Relaxed structures from a DFT study of the etch step (*Si)2(*SiBr)SiBr + NH3(g) → (*Si)2(*SiBr)Si(NH2) + HBr(g) (NH3 replacing Br) on Si(100)-(2×1), with one Br on each dimer atom

They can include metastable forms, forms that only their symmetry keeps from distorting, and reference structures, such as a clean host or a free molecule. Many lattices were held, and may come from another functional. Learned potentials proposed many of the starting structures, and made any amorphous part.

A slab (8 Br, 19 H, 1 N and 56 Si atoms), relaxed in r2SCAN+rVV10 with the first 32 atoms held:
84
Lattice="10.8715 0 0 0 10.8715 0 0 0 27.5" pbc="T T F"
H 0.806 0.806 6.004
H 6.24 0.804 6
H 1.912 1.912 6.004
H 7.349 1.914 6
H 3.524 3.524 6.004
H 8.958 3.522 6
H 4.63 4.63 6.004
H 10.067 4.632 6
H 0.804 6.24 6
H 6.242 6.242 6.004
H 1.914 7.349 6
H 7.348 7.348 6.004
H 3.522 8.958 6
H 8.959 8.959 6.004
H 4.632 10.067 6
H 10.066 10.066 6.004
Si 0 0 6.927
Si 5.436 0 6.927
Si 2.718 2.718 6.927
Si 8.154 2.718 6.927
Si 0 5.436 6.927
Si 5.436 5.436 6.927
Si 2.718 8.154 6.927
Si 8.154 8.154 6.927
Si 4.077 1.359 8.286
Si 9.513 1.359 8.286
Si 1.359 4.077 8.286
Si 6.795 4.077 8.286
Si 4.077 6.795 8.286
Si 9.513 6.795 8.286
Si 1.359 9.513 8.286
Si 6.795 9.513 8.286
Si 8.13 0.026 9.639
Si 5.458 2.699 9.641
Si 10.843 2.742 9.64
Si 8.172 5.416 9.642
Si 2.698 5.458 9.641
Si 0.027 8.131 9.64
Si 5.415 8.173 9.644
Si 2.742 10.843 9.637
Si 1.353 1.351 10.9
Si 4.079 4.08 10.92
Si 6.796 6.796 10.927
Si 9.517 9.518 10.906
Si 6.793 1.363 11.077
Si 9.506 4.081 11.078
Si 1.363 6.793 11.077
Si 4.078 9.509 11.079
Si 0 0 12.231
Si 2.71 2.705 12.21
Si 8.166 8.164 12.228
Si 5.436 5.438 12.256
Si 5.435 0.004 12.47
Si 8.141 2.729 12.482
Si 0.001 5.435 12.47
Si 2.727 8.143 12.481
Si 9.578 1.301 13.707
Si 4.006 1.439 13.7
Si 1.437 4.002 13.69
Si 9.45 6.868 13.712
Si 6.868 9.45 13.707
Si 1.295 9.574 13.711
Si 6.713 4.149 13.754
Si 4.149 6.721 13.753
Si 2.213 0.504 14.906
Si 0.513 2.211 14.908
Si 7.666 5.95 14.937
Si 5.954 7.669 14.941
Si 10.365 8.67 14.924
Si 8.667 10.377 14.914
Si 4.914 3.208 14.964
Si 3.193 4.931 14.951
Br 2.176 5.624 16.807
Br 5.565 2.263 16.872
Br 8.459 5.385 16.944
Br 5.443 8.495 16.948
Br 8.281 0.013 17.042
Br 0.043 2.654 17.034
Br 2.643 10.861 17.025
Br 10.794 8.279 17.069
N 5.159 5.292 17.643
H 6.103 5.178 17.997
H 4.812 6.181 17.981
H 4.591 4.566 18.063

A slab (8 Br, 19 H, 1 N and 56 Si atoms), relaxed in r2SCAN+rVV10 with the first 32 atoms held:
84
Lattice="10.8715 0 0 0 10.8715 0 0 0 27.5" pbc="T T F"
H 0.806 0.806 6.004
H 6.24 0.804 6
H 1.912 1.912 6.004
H 7.349 1.914 6
H 3.524 3.524 6.004
H 8.958 3.522 6
H 4.63 4.63 6.004
H 10.067 4.632 6
H 0.804 6.24 6
H 6.242 6.242 6.004
H 1.914 7.349 6
H 7.348 7.348 6.004
H 3.522 8.958 6
H 8.959 8.959 6.004
H 4.632 10.067 6
H 10.066 10.066 6.004
Si 0 0 6.927
Si 5.436 0 6.927
Si 2.718 2.718 6.927
Si 8.154 2.718 6.927
Si 0 5.436 6.927
Si 5.436 5.436 6.927
Si 2.718 8.154 6.927
Si 8.154 8.154 6.927
Si 4.077 1.359 8.286
Si 9.513 1.359 8.286
Si 1.359 4.077 8.286
Si 6.795 4.077 8.286
Si 4.077 6.795 8.286
Si 9.513 6.795 8.286
Si 1.359 9.513 8.286
Si 6.795 9.513 8.286
Si 8.134 0.019 9.641
Si 5.458 2.702 9.634
Si 10.847 2.743 9.646
Si 8.176 5.418 9.638
Si 2.693 5.461 9.645
Si 0.027 8.129 9.641
Si 5.413 8.172 9.648
Si 2.738 10.844 9.631
Si 1.358 1.345 10.905
Si 4.075 4.074 10.915
Si 6.797 6.787 10.927
Si 9.518 9.507 10.917
Si 6.798 1.37 11.061
Si 9.523 4.106 11.079
Si 1.354 6.794 11.086
Si 4.054 9.502 11.074
Si 2.714 2.702 12.214
Si 5.429 5.43 12.247
Si 8.177 8.136 12.242
Si 0.006 10.864 12.238
Si 5.42 0.007 12.429
Si 8.155 2.746 12.45
Si 0.02 5.438 12.509
Si 2.698 8.149 12.501
Si 6.866 9.482 13.649
Si 9.603 1.347 13.673
Si 3.999 1.406 13.693
Si 1.512 4.03 13.715
Si 6.711 4.128 13.73
Si 4.146 6.726 13.734
Si 9.468 6.877 13.779
Si 1.258 9.565 13.762
Si 8.611 10.468 14.849
Si 2.203 0.501 14.913
Si 0.537 2.245 14.897
Si 4.869 3.213 14.897
Si 7.63 5.947 14.914
Si 5.964 7.701 14.866
Si 10.275 8.747 14.993
Si 3.214 5.042 15.088
Br 1.365 6.11 16.168
Br 7.997 0.286 16.869
N 4.039 5.413 16.904
Br 5.359 2.548 17.005
Br 0.059 2.72 17.024
H 5.046 5.244 16.974
Br 5.501 8.357 16.974
Br 2.682 10.813 17.017
Br 8.025 5.406 17.052
H 3.858 6.384 17.161
Br 10.418 8.587 17.22
H 3.593 4.813 17.596

A slab (8 Br, 19 H, 1 N and 56 Si atoms), relaxed in r2SCAN+rVV10 with the first 32 atoms held:
84
Lattice="10.8715 0 0 0 10.8715 0 0 0 27.5" pbc="T T F"
H 0.806 0.806 6.004
H 6.24 0.804 6
H 1.912 1.912 6.004
H 7.349 1.914 6
H 3.524 3.524 6.004
H 8.958 3.522 6
H 4.63 4.63 6.004
H 10.067 4.632 6
H 0.804 6.24 6
H 6.242 6.242 6.004
H 1.914 7.349 6
H 7.348 7.348 6.004
H 3.522 8.958 6
H 8.959 8.959 6.004
H 4.632 10.067 6
H 10.066 10.066 6.004
Si 0 0 6.927
Si 5.436 0 6.927
Si 2.718 2.718 6.927
Si 8.154 2.718 6.927
Si 0 5.436 6.927
Si 5.436 5.436 6.927
Si 2.718 8.154 6.927
Si 8.154 8.154 6.927
Si 4.077 1.359 8.286
Si 9.513 1.359 8.286
Si 1.359 4.077 8.286
Si 6.795 4.077 8.286
Si 4.077 6.795 8.286
Si 9.513 6.795 8.286
Si 1.359 9.513 8.286
Si 6.795 9.513 8.286
Si 8.136 0.018 9.641
Si 5.46 2.693 9.636
Si 10.85 2.746 9.641
Si 8.18 5.418 9.632
Si 2.693 5.46 9.646
Si 5.408 8.175 9.642
Si 2.737 10.844 9.633
Si 0.02 8.134 9.651
Si 1.357 1.351 10.905
Si 4.081 4.072 10.91
Si 6.801 6.796 10.907
Si 9.509 9.515 10.935
Si 6.798 1.357 11.067
Si 9.533 4.111 11.072
Si 1.358 6.797 11.089
Si 4.045 9.492 11.074
Si 0.009 0.006 12.248
Si 2.726 2.698 12.217
Si 5.453 5.428 12.219
Si 8.147 8.144 12.249
Si 8.173 2.74 12.432
Si 5.415 10.854 12.433
Si 0.007 5.462 12.514
Si 2.693 8.146 12.515
Si 9.578 1.334 13.69
Si 4.015 1.397 13.691
Si 1.459 3.994 13.703
Si 6.757 4.138 13.691
Si 4.157 6.694 13.708
Si 6.819 9.447 13.69
Si 9.455 6.911 13.774
Si 1.243 9.57 13.773
Si 4.94 3.214 14.843
Si 2.219 0.493 14.918
Si 0.53 2.214 14.906
Si 7.66 5.934 14.918
Si 5.94 7.624 14.907
Si 8.571 10.454 14.855
Si 3.209 4.941 14.96
Si 10.259 8.767 15.026
Br 1.415 6.702 15.634
Br 7.873 0.278 16.849
N 3.231 4.93 16.885
Br 5.474 2.675 16.99
Br 0.148 2.831 17.038
Br 8.181 5.393 17.017
Br 5.329 8.012 17.038
Br 2.757 10.84 17.017
H 2.293 4.7 17.225
H 3.456 5.87 17.22
H 3.911 4.254 17.266
Br 10.334 8.705 17.274

A slab (8 Br, 19 H, 1 N and 56 Si atoms), relaxed in r2SCAN+rVV10 with the first 32 atoms held:
84
Lattice="10.8715 0 0 0 10.8715 0 0 0 27.5" pbc="T T F"
H 0.806 0.806 6.004
H 6.24 0.804 6
H 1.912 1.912 6.004
H 7.349 1.914 6
H 3.524 3.524 6.004
H 8.958 3.522 6
H 4.63 4.63 6.004
H 10.067 4.632 6
H 0.804 6.24 6
H 6.242 6.242 6.004
H 1.914 7.349 6
H 7.348 7.348 6.004
H 3.522 8.958 6
H 8.959 8.959 6.004
H 4.632 10.067 6
H 10.066 10.066 6.004
Si 0 0 6.927
Si 5.436 0 6.927
Si 2.718 2.718 6.927
Si 8.154 2.718 6.927
Si 0 5.436 6.927
Si 5.436 5.436 6.927
Si 2.718 8.154 6.927
Si 8.154 8.154 6.927
Si 4.077 1.359 8.286
Si 9.513 1.359 8.286
Si 1.359 4.077 8.286
Si 6.795 4.077 8.286
Si 4.077 6.795 8.286
Si 9.513 6.795 8.286
Si 1.359 9.513 8.286
Si 6.795 9.513 8.286
Si 8.138 0.015 9.642
Si 5.451 2.7 9.641
Si 10.853 2.742 9.642
Si 8.183 5.414 9.633
Si 2.696 5.456 9.641
Si 0.018 8.131 9.643
Si 5.416 8.17 9.642
Si 2.73 10.86 9.638
Si 1.362 1.371 10.93
Si 4.051 4.058 10.928
Si 6.813 6.794 10.913
Si 9.504 9.497 10.932
Si 6.807 1.369 11.06
Si 9.54 4.107 11.071
Si 1.343 6.779 11.073
Si 4.06 9.511 11.056
Si 5.451 5.415 12.205
Si 0 10.868 12.231
Si 2.655 2.765 12.288
Si 8.176 8.114 12.272
Si 5.426 0.005 12.422
Si 8.186 2.739 12.44
Si 0.001 5.454 12.523
Si 2.686 8.155 12.451
Si 4.157 6.743 13.648
Si 9.599 1.323 13.694
Si 4.008 1.418 13.661
Si 6.774 4.154 13.698
Si 6.845 9.465 13.657
Si 1.271 9.57 13.728
Si 9.485 6.875 13.847
Si 1.372 4.063 13.894
Si 3.34 4.907 14.838
Si 2.256 0.471 14.895
Si 4.983 3.187 14.854
Si 5.933 7.666 14.859
Si 8.587 10.444 14.864
Si 0.533 2.139 14.977
Si 7.62 5.959 14.953
Si 10.306 8.776 14.991
Br 0.223 5.562 15.976
N 3.215 5.353 16.659
Br 7.811 0.15 16.872
H 2.21 5.55 16.857
H 3.779 6.184 16.889
Br 5.286 8.11 16.978
Br 2.891 10.803 16.96
Br 0.016 2.294 17.141
Br 5.278 2.759 17.051
Br 7.827 5.437 17.108
H 3.546 4.576 17.243
Br 10.699 8.714 17.187

A slab (8 Br, 19 H, 1 N and 56 Si atoms), relaxed in r2SCAN+rVV10 with the first 32 atoms held:
84
Lattice="10.8715 0 0 0 10.8715 0 0 0 27.5" pbc="T T F"
H 0.806 0.806 6.004
H 6.24 0.804 6
H 1.912 1.912 6.004
H 7.349 1.914 6
H 3.524 3.524 6.004
H 8.958 3.522 6
H 4.63 4.63 6.004
H 10.067 4.632 6
H 0.804 6.24 6
H 6.242 6.242 6.004
H 1.914 7.349 6
H 7.348 7.348 6.004
H 3.522 8.958 6
H 8.959 8.959 6.004
H 4.632 10.067 6
H 10.066 10.066 6.004
Si 0 0 6.927
Si 5.436 0 6.927
Si 2.718 2.718 6.927
Si 8.154 2.718 6.927
Si 0 5.436 6.927
Si 5.436 5.436 6.927
Si 2.718 8.154 6.927
Si 8.154 8.154 6.927
Si 4.077 1.359 8.286
Si 9.513 1.359 8.286
Si 1.359 4.077 8.286
Si 6.795 4.077 8.286
Si 4.077 6.795 8.286
Si 9.513 6.795 8.286
Si 1.359 9.513 8.286
Si 6.795 9.513 8.286
Si 8.132 0.022 9.638
Si 5.459 2.693 9.641
Si 10.85 2.742 9.638
Si 8.178 5.412 9.644
Si 2.697 5.456 9.639
Si 0.021 8.131 9.641
Si 5.413 8.176 9.635
Si 2.738 10.856 9.647
Si 1.359 1.374 10.925
Si 4.078 4.074 10.916
Si 6.791 6.797 10.912
Si 9.511 9.516 10.915
Si 6.798 1.356 11.076
Si 9.517 4.071 11.079
Si 1.359 6.789 11.072
Si 4.083 9.511 11.072
Si 10.869 0.009 12.23
Si 5.44 5.429 12.232
Si 8.145 8.156 12.229
Si 2.72 2.735 12.254
Si 8.161 2.707 12.476
Si 0.002 5.432 12.476
Si 2.719 8.152 12.458
Si 5.443 10.865 12.473
Si 9.577 1.278 13.734
Si 4.007 1.409 13.713
Si 6.741 4.143 13.713
Si 4.138 6.719 13.708
Si 9.441 6.867 13.693
Si 6.869 9.445 13.733
Si 1.292 9.578 13.687
Si 1.412 4.008 13.755
Si 2.21 0.484 14.92
Si 0.505 2.191 14.943
Si 4.931 3.214 14.894
Si 3.233 4.927 14.944
Si 7.667 5.933 14.931
Si 5.944 7.628 14.911
Si 10.401 8.63 14.908
Si 8.685 10.336 14.947
N 3.07 5.347 16.724
H 3.461 6.278 16.905
Br 0.194 7.891 16.889
Br 5.388 2.749 17.037
Br 0.117 2.793 17.03
Br 8.206 5.423 17.015
Br 5.35 8.086 17.022
Br 2.721 10.82 17.009
Br 8.177 10.837 17.049
H 3.665 4.703 17.261
H 2.121 5.358 17.403
Br 1.151 5.508 18.992

A slab (8 Br, 19 H, 1 N and 56 Si atoms), relaxed in r2SCAN+rVV10 with the first 32 atoms held:
84
Lattice="10.8715 0 0 0 10.8715 0 0 0 27.5" pbc="T T F"
H 0.806 0.806 6.004
H 6.24 0.804 6
H 1.912 1.912 6.004
H 7.349 1.914 6
H 3.524 3.524 6.004
H 8.958 3.522 6
H 4.63 4.63 6.004
H 10.067 4.632 6
H 0.804 6.24 6
H 6.242 6.242 6.004
H 1.914 7.349 6
H 7.348 7.348 6.004
H 3.522 8.958 6
H 8.959 8.959 6.004
H 4.632 10.067 6
H 10.066 10.066 6.004
Si 0 0 6.927
Si 5.436 0 6.927
Si 2.718 2.718 6.927
Si 8.154 2.718 6.927
Si 0 5.436 6.927
Si 5.436 5.436 6.927
Si 2.718 8.154 6.927
Si 8.154 8.154 6.927
Si 4.077 1.359 8.286
Si 9.513 1.359 8.286
Si 1.359 4.077 8.286
Si 6.795 4.077 8.286
Si 4.077 6.795 8.286
Si 9.513 6.795 8.286
Si 1.359 9.513 8.286
Si 6.795 9.513 8.286
Si 8.131 0.022 9.64
Si 5.458 2.694 9.64
Si 10.849 2.741 9.64
Si 8.177 5.412 9.642
Si 2.696 5.457 9.64
Si 0.02 8.131 9.64
Si 5.414 8.176 9.638
Si 2.738 10.854 9.644
Si 1.36 1.369 10.923
Si 4.076 4.073 10.916
Si 6.792 6.793 10.914
Si 9.51 9.512 10.916
Si 6.794 1.358 11.076
Si 9.512 4.072 11.077
Si 1.355 6.791 11.072
Si 4.08 9.513 11.072
Si 10.868 0.003 12.232
Si 2.715 2.732 12.249
Si 5.435 5.431 12.232
Si 8.146 8.154 12.234
Si 8.153 2.711 12.476
Si 0.002 5.428 12.472
Si 2.721 8.15 12.459
Si 5.438 10.87 12.475
Si 9.573 1.281 13.726
Si 4.008 1.421 13.717
Si 1.429 4.024 13.745
Si 6.726 4.139 13.719
Si 4.129 6.711 13.706
Si 9.44 6.855 13.703
Si 6.861 9.443 13.729
Si 1.296 9.578 13.698
Si 2.207 0.5 14.918
Si 0.502 2.21 14.918
Si 4.91 3.233 14.911
Si 7.646 5.939 14.926
Si 5.925 7.634 14.909
Si 10.387 8.636 14.906
Si 8.672 10.343 14.94
Si 3.215 4.95 14.992
N 2.94 5.359 16.666
H 3.011 6.35 16.878
Br 0.137 8.008 16.949
Br 0.03 2.746 17.019
Br 5.405 2.745 17.039
Br 8.173 5.437 17.023
Br 5.347 8.112 17.015
Br 8.153 10.839 17.042
Br 2.715 10.86 17.019
H 3.558 4.861 17.304
H 1.592 5.229 18.064
Br 1.063 5.387 19.411

A slab (8 Br, 19 H, 1 N and 56 Si atoms), relaxed in r2SCAN+rVV10 with the first 32 atoms held:
84
Lattice="10.8715 0 0 0 10.8715 0 0 0 27.5" pbc="T T F"
H 0.806 0.806 6.004
H 6.24 0.804 6
H 1.912 1.912 6.004
H 7.349 1.914 6
H 3.524 3.524 6.004
H 8.958 3.522 6
H 4.63 4.63 6.004
H 10.067 4.632 6
H 0.804 6.24 6
H 6.242 6.242 6.004
H 1.914 7.349 6
H 7.348 7.348 6.004
H 3.522 8.958 6
H 8.959 8.959 6.004
H 4.632 10.067 6
H 10.066 10.066 6.004
Si 0 0 6.927
Si 5.436 0 6.927
Si 2.718 2.718 6.927
Si 8.154 2.718 6.927
Si 0 5.436 6.927
Si 5.436 5.436 6.927
Si 2.718 8.154 6.927
Si 8.154 8.154 6.927
Si 4.077 1.359 8.286
Si 9.513 1.359 8.286
Si 1.359 4.077 8.286
Si 6.795 4.077 8.286
Si 4.077 6.795 8.286
Si 9.513 6.795 8.286
Si 1.359 9.513 8.286
Si 6.795 9.513 8.286
Si 8.132 0.022 9.64
Si 5.458 2.696 9.641
Si 10.85 2.74 9.64
Si 8.176 5.413 9.641
Si 2.696 5.457 9.64
Si 0.023 8.131 9.64
Si 5.414 8.176 9.64
Si 2.74 10.849 9.641
Si 1.36 1.36 10.916
Si 4.077 4.077 10.917
Si 6.795 6.795 10.916
Si 9.513 9.512 10.916
Si 6.795 1.358 11.074
Si 9.513 4.076 11.075
Si 1.36 6.794 11.074
Si 4.078 9.512 11.075
Si 0.001 0 12.235
Si 2.719 2.717 12.237
Si 5.437 5.436 12.236
Si 8.155 8.153 12.236
Si 8.154 2.717 12.47
Si 0.002 5.434 12.471
Si 2.719 8.152 12.47
Si 5.437 10.87 12.472
Si 9.578 1.289 13.717
Si 4.012 1.424 13.717
Si 1.427 4.01 13.72
Si 6.726 4.139 13.716
Si 4.144 6.727 13.718
Si 9.448 6.86 13.716
Si 6.864 9.446 13.719
Si 1.293 9.576 13.715
Si 2.215 0.5 14.923
Si 0.507 2.208 14.92
Si 4.933 3.218 14.931
Si 3.227 4.928 14.927
Si 7.648 5.938 14.919
Si 5.942 7.648 14.925
Si 10.368 8.658 14.924
Si 8.66 10.366 14.932
Br 8.139 0.037 17.017
Br 0.005 2.729 17.025
Br 5.472 2.691 17.016
Br 2.721 5.45 17.025
Br 8.173 5.428 17.021
Br 0.026 8.138 17.017
Br 5.435 8.168 17.023
Br 2.731 10.858 17.02
H 8.229 2.774 18.471
N 7.933 2.463 19.391
H 8.765 2.128 19.867
H 7.621 3.289 19.892

A slab (8 Br, 19 H, 1 N and 56 Si atoms), relaxed in r2SCAN+rVV10 with the first 32 atoms held:
84
Lattice="10.8715 0 0 0 10.8715 0 0 0 27.5" pbc="T T F"
H 0.806 0.806 6.004
H 6.24 0.804 6
H 1.912 1.912 6.004
H 7.349 1.914 6
H 3.524 3.524 6.004
H 8.958 3.522 6
H 4.63 4.63 6.004
H 10.067 4.632 6
H 0.804 6.24 6
H 6.242 6.242 6.004
H 1.914 7.349 6
H 7.348 7.348 6.004
H 3.522 8.958 6
H 8.959 8.959 6.004
H 4.632 10.067 6
H 10.066 10.066 6.004
Si 0 0 6.927
Si 5.436 0 6.927
Si 2.718 2.718 6.927
Si 8.154 2.718 6.927
Si 0 5.436 6.927
Si 5.436 5.436 6.927
Si 2.718 8.154 6.927
Si 8.154 8.154 6.927
Si 4.077 1.359 8.286
Si 9.513 1.359 8.286
Si 1.359 4.077 8.286
Si 6.795 4.077 8.286
Si 4.077 6.795 8.286
Si 9.513 6.795 8.286
Si 1.359 9.513 8.286
Si 6.795 9.513 8.286
Si 8.132 0.022 9.64
Si 5.458 2.695 9.64
Si 10.85 2.74 9.64
Si 8.176 5.413 9.641
Si 2.696 5.458 9.64
Si 0.022 8.131 9.641
Si 5.414 8.176 9.64
Si 2.741 10.849 9.641
Si 1.359 1.359 10.916
Si 4.077 4.077 10.916
Si 6.795 6.795 10.917
Si 9.512 9.513 10.917
Si 6.795 1.358 11.075
Si 9.513 4.076 11.074
Si 1.359 6.794 11.075
Si 4.078 9.512 11.075
Si 0 0 12.236
Si 2.718 2.718 12.235
Si 5.435 5.436 12.235
Si 8.154 8.154 12.237
Si 8.155 2.716 12.47
Si 0.001 5.435 12.471
Si 2.719 8.153 12.47
Si 5.438 10.869 12.472
Si 9.579 1.291 13.718
Si 4.012 1.424 13.715
Si 1.426 4.01 13.718
Si 6.731 4.144 13.713
Si 4.143 6.728 13.718
Si 9.448 6.86 13.717
Si 6.862 9.445 13.721
Si 1.294 9.578 13.715
Si 2.212 0.506 14.921
Si 0.504 2.213 14.927
Si 4.933 3.224 14.917
Si 3.224 4.93 14.927
Si 7.65 5.939 14.925
Si 5.94 7.646 14.927
Si 10.371 8.656 14.926
Si 8.662 10.365 14.928
Br 8.152 0.011 17.026
Br 0.007 2.726 17.028
Br 5.458 2.701 17.013
Br 2.708 5.413 17.03
Br 8.171 5.414 17.018
Br 0.031 8.134 17.016
Br 5.416 8.155 17.023
Br 2.731 10.859 17.021
H 2.543 2.625 18.772
N 2.648 3.054 19.686
H 3.539 3.539 19.669
H 2.745 2.294 20.351

A slab (8 Br, 19 H, 1 N and 56 Si atoms), relaxed in r2SCAN+rVV10 with the first 32 atoms held:
84
Lattice="10.8715 0 0 0 10.8715 0 0 0 27.5" pbc="T T F"
H 0.806 0.806 6.004
H 6.24 0.804 6
H 1.912 1.912 6.004
H 7.349 1.914 6
H 3.524 3.524 6.004
H 8.958 3.522 6
H 4.63 4.63 6.004
H 10.067 4.632 6
H 0.804 6.24 6
H 6.242 6.242 6.004
H 1.914 7.349 6
H 7.348 7.348 6.004
H 3.522 8.958 6
H 8.959 8.959 6.004
H 4.632 10.067 6
H 10.066 10.066 6.004
Si 0 0 6.927
Si 5.436 0 6.927
Si 2.718 2.718 6.927
Si 8.154 2.718 6.927
Si 0 5.436 6.927
Si 5.436 5.436 6.927
Si 2.718 8.154 6.927
Si 8.154 8.154 6.927
Si 4.077 1.359 8.286
Si 9.513 1.359 8.286
Si 1.359 4.077 8.286
Si 6.795 4.077 8.286
Si 4.077 6.795 8.286
Si 9.513 6.795 8.286
Si 1.359 9.513 8.286
Si 6.795 9.513 8.286
Si 8.132 0.024 9.631
Si 5.444 2.707 9.65
Si 10.86 2.732 9.64
Si 2.704 5.447 9.64
Si 8.186 5.409 9.641
Si 0.026 8.122 9.641
Si 5.412 8.175 9.631
Si 2.729 10.863 9.649
Si 1.383 1.399 10.949
Si 4.037 4.053 10.949
Si 6.79 6.79 10.902
Si 9.517 9.517 10.902
Si 6.801 1.365 11.061
Si 9.538 4.077 11.073
Si 1.36 6.769 11.073
Si 4.072 9.507 11.06
Si 0.007 0.005 12.215
Si 5.431 5.429 12.215
Si 8.124 8.184 12.208
Si 2.606 2.83 12.347
Si 5.422 0.014 12.437
Si 8.18 2.716 12.454
Si 0.009 5.427 12.5
Si 2.721 8.128 12.453
Si 3.994 1.444 13.647
Si 9.595 1.287 13.713
Si 6.743 4.137 13.679
Si 4.15 6.714 13.713
Si 9.417 6.892 13.666
Si 6.837 9.471 13.691
Si 1.301 9.565 13.677
Si 1.278 4.158 14.092
Si 2.275 0.45 14.888
Si 4.987 3.165 14.888
Si 7.611 5.966 14.872
Si 5.928 7.678 14.901
Si 10.344 8.698 14.871
Si 8.631 10.381 14.901
Si 0.543 2.096 14.974
Si 3.339 4.896 14.973
N 0.318 5.114 15.694
H 10.181 4.963 15.759
H 0.469 6.123 15.762
H 0.701 4.73 16.56
Br 5.556 2.587 16.957
Br 8.069 5.43 17.007
Br 0.015 8.242 17.004
Br 5.502 8.193 17.018
Br 2.857 10.754 16.955
Br 8.117 10.806 17.018
Br 0.015 2.292 17.162
Br 3.138 5.425 17.16

A slab (8 Br, 19 H, 1 N and 56 Si atoms), relaxed in r2SCAN+rVV10 with the first 32 atoms held:
84
Lattice="10.8715 0 0 0 10.8715 0 0 0 27.5" pbc="T T F"
H 0.806 0.806 6.004
H 6.24 0.804 6
H 1.912 1.912 6.004
H 7.349 1.914 6
H 3.524 3.524 6.004
H 8.958 3.522 6
H 4.63 4.63 6.004
H 10.067 4.632 6
H 0.804 6.24 6
H 6.242 6.242 6.004
H 1.914 7.349 6
H 7.348 7.348 6.004
H 3.522 8.958 6
H 8.959 8.959 6.004
H 4.632 10.067 6
H 10.066 10.066 6.004
Si 0 0 6.927
Si 5.436 0 6.927
Si 2.718 2.718 6.927
Si 8.154 2.718 6.927
Si 0 5.436 6.927
Si 5.436 5.436 6.927
Si 2.718 8.154 6.927
Si 8.154 8.154 6.927
Si 4.077 1.359 8.286
Si 9.513 1.359 8.286
Si 1.359 4.077 8.286
Si 6.795 4.077 8.286
Si 4.077 6.795 8.286
Si 9.513 6.795 8.286
Si 1.359 9.513 8.286
Si 6.795 9.513 8.286
Si 8.131 0.022 9.64
Si 5.458 2.696 9.641
Si 10.849 2.74 9.641
Si 8.176 5.414 9.64
Si 2.696 5.457 9.64
Si 0.022 8.131 9.641
Si 5.413 8.176 9.641
Si 2.74 10.85 9.64
Si 1.36 1.359 10.916
Si 4.077 4.076 10.917
Si 6.795 6.795 10.917
Si 9.512 9.513 10.917
Si 6.795 1.358 11.075
Si 9.512 4.078 11.074
Si 1.36 6.795 11.075
Si 4.076 9.514 11.074
Si 0 0.001 12.236
Si 2.718 2.717 12.237
Si 5.436 5.436 12.237
Si 8.153 8.154 12.237
Si 5.434 0.002 12.472
Si 8.154 2.719 12.47
Si -0.001 5.437 12.471
Si 2.717 8.155 12.47
Si 9.579 1.295 13.716
Si 4.011 1.428 13.721
Si 1.423 4.01 13.716
Si 6.727 4.141 13.718
Si 4.144 6.732 13.715
Si 9.447 6.862 13.72
Si 6.859 9.446 13.716
Si 1.291 9.578 13.717
Si 2.215 0.5 14.926
Si 0.509 2.209 14.925
Si 4.93 3.226 14.935
Si 3.222 4.935 14.916
Si 7.649 5.937 14.924
Si 5.943 7.648 14.928
Si 10.361 8.664 14.928
Si 8.654 10.373 14.922
Br 8.123 0.04 17.008
Br 0.008 2.725 17.028
Br 5.387 2.718 17.042
Br 8.161 5.397 17.016
Br 2.688 5.476 17.006
Br 5.444 8.165 17.028
Br 10.856 8.16 17.033
Br 2.73 10.841 17.019
H 2.602 2.46 18.818
N 3.107 2.635 19.682
H 3.36 3.618 19.667
H 2.439 2.518 20.437

A slab (7 Br, 18 H, 1 N and 56 Si atoms), relaxed in r2SCAN+rVV10 with the first 32 atoms held:
82
Lattice="10.8715 0 0 0 10.8715 0 0 0 27.5" pbc="T T F"
H 0.806 0.806 6.004
H 6.24 0.804 6
H 1.912 1.912 6.004
H 7.35 1.914 6
H 3.524 3.524 6.004
H 8.958 3.522 6
H 4.63 4.63 6.004
H 10.067 4.632 6
H 0.804 6.24 6
H 6.242 6.242 6.004
H 7.348 7.348 6.004
H 1.914 7.35 6
H 3.522 8.958 6
H 8.959 8.959 6.004
H 4.632 10.067 6
H 10.066 10.066 6.004
Si 0 0 6.927
Si 5.436 0 6.927
Si 2.718 2.718 6.927
Si 8.154 2.718 6.927
Si 0 5.436 6.927
Si 5.436 5.436 6.927
Si 2.718 8.154 6.927
Si 8.154 8.154 6.927
Si 4.077 1.359 8.286
Si 9.513 1.359 8.286
Si 1.359 4.077 8.286
Si 6.795 4.077 8.286
Si 4.077 6.795 8.286
Si 9.513 6.795 8.286
Si 1.359 9.513 8.286
Si 6.795 9.513 8.286
Si 8.132 0.022 9.642
Si 5.461 2.692 9.639
Si 10.85 2.74 9.642
Si 8.175 5.414 9.64
Si 2.696 5.457 9.64
Si 0.019 8.134 9.642
Si 5.415 8.176 9.641
Si 2.74 10.851 9.641
Si 1.36 1.359 10.919
Si 4.08 4.073 10.911
Si 6.794 6.793 10.919
Si 9.509 9.514 10.924
Si 6.797 1.357 11.078
Si 9.509 4.075 11.073
Si 1.357 6.797 11.071
Si 4.079 9.516 11.073
Si 0 0.002 12.243
Si 2.727 2.715 12.234
Si 5.438 5.426 12.234
Si 8.15 8.152 12.245
Si 5.437 0 12.477
Si 8.153 2.717 12.477
Si 10.869 5.434 12.463
Si 2.721 8.155 12.463
Si 9.578 1.294 13.73
Si 4.021 1.432 13.725
Si 1.438 4.021 13.698
Si 6.719 4.13 13.725
Si 4.133 6.715 13.7
Si 9.449 6.856 13.719
Si 6.86 9.447 13.732
Si 1.296 9.575 13.717
Si 2.218 0.504 14.918
Si 0.523 2.225 14.904
Si 4.89 3.261 14.927
Si 7.647 5.931 14.918
Si 5.929 7.63 14.906
Si 10.376 8.649 14.932
Si 8.666 10.361 14.936
Si 3.171 4.981 14.965
N 2.646 5.508 16.498
Br 8.138 0.027 17.029
Br 0.082 2.82 17.017
Br 8.161 5.417 17.02
Br 0.039 8.119 17.024
Br 5.343 8.069 17.021
Br 2.726 10.859 17.02
Br 5.368 2.776 17.053
H 2.032 4.933 17.058
H 3.221 6.121 17.06
